Calculated properties

When the germanium interstitial (Ge_i) in titanium disilicide in #70 is calculated with PBEsol on r2SCAN geometries (remark: not checked against measurements; it pushes an atom of Si off its site), the solution energy (against bulk Ge) is 2.65 eV.

When the formation of Si(OH)(OOH)(SiH3)2 and SiH4 from H2O2 and Si(OH)(SiH3)3 in aqueous solution (1 M undissociated species in pure water, implicit solvent only) is calculated with ωB97M-V/C-PCM//B3LYP-D4 (remark: checked against only a few measurements), the Gibbs energy of reaction at 25 °C is -88.5 kJ/mol.

We ran r2SCAN+rVV10 on an O atom (in C2H3O2; bonded to C, and to Ga of the surface; one of 2 alike) of reacted acetic acid (split into C2H3O2 (on Ga) and H (on O)) on clean β-Ga2O3(010) surface (adsorbed at a surface density of 0.73 × 10¹⁴ per cm²) (remark: the surface is metastable, as it has a lower form; other products may be lower) and found that its bond length O-C is 1.26 Å, its bond length O-Ga (to the surface) is 1.92 Å and its height above the adsorbate-free surface's top heavy atom is 1.6 Å.

We ran r2SCAN on an In atom (bonded to 5 O and 1 H; to 5 O without the defect; 2.04 Å from the defect) at an O vacancy holding two H (charge 0; as two H on metals; the missing O was bonded to 2 In and 1 Ga; nearest metals Ga at 1.7 Å, In at 2.0 Å, In at 2.4 Å, Ga at 3.3 Å and Zn at 3.8 Å) in low-density amorphous InGaZnO4 (4.75 g/cm³) (remark: not checked against measurements; a learned potential made the glass; with the core hole its sign may differ) and found that its initial-state In 1s binding-energy shift (relative to its element's mean in the defect-free film) is 0.09 eV and its initial-state In 1s binding-energy shift (relative to the same atom without the defect) is -0.19 eV.

When the aqueous oxidation of the Ge-Ge bond of GeH2(GeH3)-GeH3 (a cluster model of germanium) by H2O2 with F⁻ (concerted oxidation pathway, 3 extra explicit waters, 1 mol L⁻¹ pre-associated etchant) is calculated with ωB97M-V/SMD//B3LYP-D4 (remark: this method missed its lab check; probably too high, as this functional overestimates saddles with a long O-O bond; ωB97M-V's barriers for Ge and SiGe are far above those from measured etch rates), the gas-phase electronic part of the Gibbs energy barrier at 25 °C is 123.6 kJ/mol, the continuum solvation part of the Gibbs energy barrier at 25 °C is 4.4 kJ/mol, the zero-point part of the Gibbs energy barrier at 25 °C is -5.2 kJ/mol, the thermal enthalpy part of the Gibbs energy barrier at 25 °C is 4.0 kJ/mol and the entropic (-TΔS) part of the Gibbs energy barrier at 25 °C is 45.0 kJ/mol.

When the splitting of adsorbed SiCl3I into adsorbed SiCl2I and one chlorine adatom on the silicon-terminated (210) face of HfSi (axis lengths b < c < a) is calculated with harmonic transition-state theory on optB88-vdW//rev-vdW-DF2 (remark: the same calculation in rev-vdW-DF2 missed its lab check on barriers; it probably has a faster way to split; no saddle was found on the path), the log10 of the backward rate constant in s⁻¹ (300 °C, per site at unit coverages) is 3.1 and the log10 of the reaction probability per collision from the gas (300 °C) is 0.0.

When LuPdAl in P-62m is calculated with TASK (remark: not checked against measurements; the lattice has imaginary phonons at 295 K in one or more functionals), the product ρλ of resistivity and mean free path (constant mean free path, along a) is 16.5 ×10⁻¹⁶ Ω m², the product ρλ of resistivity and mean free path (constant mean free path, along c) is 7.61 ×10⁻¹⁶ Ω m² and the product ρλ of resistivity and mean free path (constant mean free path, averaged over directions) is 11.9 ×10⁻¹⁶ Ω m².

We ran PBEsol + Landauer transport on F at the asymmetric 31° grain boundary (-5 -3 4)/(-3 2 1) in θ-CuAl2 (lowest-energy configuration from the search, coverage 3.63 nm⁻²) (remark: the same calculation in r2SCAN missed its lab check on pure metals' clean boundaries; the solute changed the boundary's structure; may depend on the cell's size; may not be converged) and found that its specific resistance added to the clean boundary's is 0.314 fΩ m², its specific resistance is 1.25 fΩ m², its mean electron reflection probability (incident from the (-5 -3 4) grain) is 55.7 %, its mean electron reflection probability (incident from the (-3 2 1) grain) is 54.2 % and its Landauer conductance per area is 0.4411 ×10¹⁵ S/m².

When WF6 adsorbed on OH-terminated amorphous HfO2 (6.7 OH nm⁻²) (1.19 nm² supercell) is calculated with transition-state theory on rev-vdW-DF2//r2SCAN+rVV10 (remark: not checked against measurements; includes a rearrangement of the surface; one patch of a glass that a learned potential made), the Arrhenius activation energy of molecular desorption (250 °C) is 1.82 eV, the log10 of the rate constant of molecular desorption in s⁻¹ (150 °C) is -4.3, the log10 of the rate constant of molecular desorption in s⁻¹ (250 °C) is -0.1, the log10 of the rate constant of molecular desorption in s⁻¹ (350 °C) is 2.7 and the log10 of the rate constant of molecular desorption in s⁻¹ (450 °C) is 4.7.

We ran r2SCAN+rVV10 on the reaction SiH3* + H* → SiH2* + H2(g) (elimination from an adsorbed fragment; the group's H leaves with the other site's H, and its Si atom bonds to that site) at neighbouring atoms of two dimers in one row (Ge-SiH3 and Ge-H) on otherwise H-covered Si(001)-2×1 (2.36 nm² cell) (remark: not checked against measurements) and found that its reaction energy (to the separated products) is 1.06 eV, its reaction energy (to the adsorbed products, before desorption) is 1.01 eV and its desorption energy of the gaseous product is 0.04 eV.

When an O atom (bonded to 3 In and 1 Zn at 2.05 to 2.49 Å) in amorphous phase of In-Ga-Zn-O with 1:1:2 cation stoichiometry (undefected host, quenched structure no. 5) is calculated with r2SCAN with semicore states (remark: such values missed their lab check; a learned potential made the glass), the quadrupole coupling C_Q of ¹⁷O is 3.47 MHz.

When the gas-phase ion-pair formation e⁻ + GeMe3(O2CH) → GeMe2(O2CH)⁺ + CH3⁻ + e⁻ is calculated with r2SCAN-D4//ωB97X-D3(BJ) (remark: not checked against measurements), the thermochemical threshold energy at 0 K is 9.46 eV.

When h-BN-like layered hexagonal GaN (layers held flat) (epitaxial constraint: wurtzite-phase (0001), biaxial strain +2%) is calculated with PBEsol (remark: not checked against measurements), the energy relative to the wurtzite film is 464.2 meV per formula unit.

When the reaction Al-O + HF → Al-F + H-O of one molecule with one Al-O bond in Al2O3 in the amorphous state (after reaction at a single typical 1.74 Å bond, target Al originally 4-fold coordinated by O, leaving O 3-fold by Al at 114° and 116° to the bond) is calculated with r2SCAN+rVV10 (remark: a learned potential made the glass; other bonds change too; the molecule splits at another bond first; the attacked bond doesn't fully break), the distance from the attacked Al to the leaving O is 1.85 Å, the distance from the attacked Al to the molecule's F is 1.73 Å, the distance from the molecule's F to the transferred H is 3.35 Å and the distance from the leaving O to the transferred H is 0.98 Å.

We ran r2SCAN on the (111) surface of CoAl in Pm-3m (16.3 Å slab, relaxed in the 1×1 cell, cut between atomic planes 0.81 Å apart, with Al outermost on one side and Co on the other, on the side cut with Co outermost, for the outermost Co atom) (remark: r2SCAN probably overstates the clean faces' magnetism) and found that its outward displacement from the bulk site is -0.12 Å, its lateral displacement from the bulk site is 0.00 Å, its Bader charge is -1.04 e, its shortest Co-Al distance is 2.363 Å and its atomic magnetic moment is 1.67 μB.

We ran CCSD(T)//ωB97X-D3(BJ) on the vapor-phase ligand metathesis of RhF6 with AlCl3 giving RhClF5 and AlCl2F (remark: not checked against measurements) and found that its reaction enthalpy at 298 K is -70.7 kJ/mol.

When AlBr adsorbed on Al-terminated γ-TiAl(110) is calculated with detailed balance with unit sticking on r2SCAN+rVV10//rev-vdW-DF2 (remark: the same calculation in rev-vdW-DF2 missed its lab check on binding energies; the slab's lower magnetic state isn't used), the log10 of the desorption rate constant in s⁻¹ (200 °C) is -13.8, the log10 of the desorption rate constant in s⁻¹ (300 °C) is -8.7 and the log10 of the desorption rate constant in s⁻¹ (400 °C) is -5.1.

When the reaction RuCp2 → Ru(C5H5)* + C5H5* (dissociative adsorption) on pristine W(110) surface (1.13 nm² surface cell) is calculated with r2SCAN+rVV10, the zero-point correction to the adsorption energy before reaction is -0.13 eV and the zero-point correction to the reaction energy (from the separated reactants to the product) is -0.12 eV.

When the band of the Si-O stretch of OH bonded to Si (mixed with the motion of the slab's own bonds; bend of OH bonded to Si; one mode per cell) at the reacting site after the step O-H* + SiHCl3 → O-SiHCl2* + HCl on amorphous SiO2 surface with 4.1 OH groups per nm² (cell area 1.5 nm²) is calculated with rev-vdW-DF2 (remark: such values missed their lab check in r2SCAN+rVV10; one small patch, and a learned potential made the glass; the product may have lower forms; less sure, as it couples to atoms that were held), the harmonic wavenumber is 938 cm-1.

When the reaction Ti(NMe2)4 → C8H23N4Ti* + H* (by C-H scission; Ti(NMe2)4 = tetrakis(dimethylamido)titanium) at a full inhibitor layer of acetic acid (bound by AcOH → C2H3O2* + ½ H2; 7.6 per nm²), less one molecule per cell, on pristine Ru(0001) (1.57 nm² supercell) is calculated with r2SCAN+rVV10 (remark: not checked against measurements; a product has no bond to the surface, and might desorb), the reaction energy (from the separated reactants to the adsorbed products) is 0.12 eV.

When the dissociation of adsorbed CH3CH2CO into adsorbed CH3CHCO and H on Co(0001) is calculated with harmonic transition-state theory on r2SCAN+rVV10//rev-vdW-DF2 (remark: the same calculation in rev-vdW-DF2 missed its lab check on barriers), the log10 of the forward rate constant in s⁻¹ (200 °C) is 6.4, the log10 of the forward rate constant in s⁻¹ (300 °C) is 7.5, the log10 of the forward rate constant in s⁻¹ (400 °C) is 8.3 and the log10 of the backward rate constant in s⁻¹ (300 °C, per site at unit coverages) is 7.4.

We ran RPBE//rev-vdW-DF2 on cyclo-[CH2CH2CH2CHCH] on Si-terminated TaSi2(10-12) (remark: the same calculation in rev-vdW-DF2 missed its lab check) and found that its adsorption energy (negative if bound) is -0.02 eV and its formation energy (against CH4(g) and H2(g)) is 5.35 eV.

When the reaction SiHCl* → SiH* + Cl* on Si-terminated Mo5Si3(110) is calculated with rev-vdW-DF2 (remark: this method missed its lab check), the activation barrier from the adsorbed reactant is 0.78 eV.

We ran ωB97M-V//ωB97X-D3(BJ) on gaseous Mo(CO)(PMe3) (name: carbonyl(trimethylphosphine)molybdenum) (remark: not checked against measurements; spin-contaminated) and found that its vertical electron affinity is 0.48 eV.

When Sn(NMe2)4 adsorbed on fluorinated monoclinic ZrO2(-111), with 18.0 F per nm² (coverage 0.75 per nm², intact) is calculated with r2SCAN+rVV10 (remark: not checked against measurements; the surface is metastable, as it has a lower form; a bond of the surface opens), the adsorption energy (negative if bound) is -2.18 eV.

We ran HSE06 on r2SCAN geometries on a Ga atom (bonded to 5 O; 3.08 Å from the defect) at interstitial H (charge -1; as a hydroxyl; nearest metals Ga at 2.6 Å, Ga at 2.6 Å, In at 2.8 Å, Ga at 3.1 Å and Ga at 3.1 Å) in amorphous In-Ga oxide (In:Ga = 1:5) (remark: such values missed their lab check; a learned potential made the glass; metals trap two of the electrons, and in HSE06 such forms are almost never as stable as charge +1) and found that its quadrupole coupling C_Q of ⁷¹Ga is 17.9 MHz.

When the gas-phase reaction In(OtBu)3 + H2S → In(OtBu)2(SH) + tBuOH is calculated with transition-state theory on PBE0-D3(BJ) (remark: not checked against measurements; the reactants first form a complex; the barrier from the reactants' complex may be much higher; at the collision or kT/h limit), the log10 of the rate per molecule in s⁻¹ under 100 Pa of the co-reactant (200 °C) is 6.8.

We ran DD-PBE0 on HSE06 geometries on the iron-gallium pair (Fe_i–Ga_Si) in c-silicon (charge 0, spin 3/2, about C3v symmetry, nucleus: Si with 1 Ga at 2.33 Å and 3 Si at 2.34 Å, 4.82 Å from the atom with the most spin) and found that its net spin on the atom (in its Voronoi cell) is 0.020 electrons.

When gaseous Ti(CF3)Cl3⁻ (doublet, anion of: trichloro(trifluoromethyl)titanium) is calculated with ωB97X-D3(BJ), the Hirshfeld charge on the Ti atom is 0.28 e, the Hirshfeld charge on the trifluoromethyl ligand is -0.39 e, the least positive Hirshfeld charge on one Cl atom is -0.31 e, the most positive Hirshfeld charge on one Cl atom is -0.28 e, the Hirshfeld spin population on the Ti atom is 0.90 and the Hirshfeld spin population on the trifluoromethyl ligand is 0.02.

When dissociation of adsorbed SiHI2 into adsorbed SiHI and an adsorbed I atom on Si-terminated PtSi(011) (axes b < a < c) is calculated with harmonic transition-state theory on RPBE//rev-vdW-DF2 (remark: the saddle has no imaginary mode on a rigid slab), the log10 of the forward rate constant in s⁻¹ (200 °C) is 6.5, the log10 of the forward rate constant in s⁻¹ (300 °C) is 7.5, the log10 of the forward rate constant in s⁻¹ (400 °C) is 8.2 and the log10 of the backward rate constant in s⁻¹ (300 °C, per site at unit coverages) is 5.5.

When the gas-phase reaction AlEt3 → AlHEt2 + C2H4 is calculated with transition-state theory on r2SCAN-D4//PBE0-D3(BJ) (remark: not checked against measurements; the saddle lies below the separated products), the log10 of the high-pressure rate constant in s⁻¹ (200 °C) is 0.5, the log10 of the high-pressure rate constant in s⁻¹ (300 °C) is 2.6 and the log10 of the high-pressure rate constant in s⁻¹ (400 °C) is 4.2.

We ran PBEsol on HSE06 geometries on interstitial H (charge +1; 3.5 Å into the amorphous Al2O3 from the interface at the N face (000-1) of GaN; nearest its centre are H at 0.0 Å, O at 1.0 Å and O at 1.9 Å) in a stack of Al2O3 on GaN(0001) (remark: atoms' shifts narrowly missed their lab check; one small model of the interface; the glass has partly ordered; includes a wider rearrangement of the stack) and found that its initial-state Al 2p binding-energy shift caused by the defect (one atom 3.2 Å from the defect's centre, the higher in value of 2 sorts there) is 0.64 eV, its initial-state O 1s binding-energy shift caused by the defect (one atom 3.2 Å from the defect's centre) is 0.23 eV, its initial-state Al 2p binding-energy shift caused by the defect (one atom 3.3 Å from the defect's centre) is 0.33 eV and its initial-state O 1s binding-energy shift caused by the defect (one atom 3.4 Å from the defect's centre) is 0.29 eV.